r²SCAN+rVV10 gives Ba2AgAl (R3m) a theoretical layer band gap of 0.00 eV.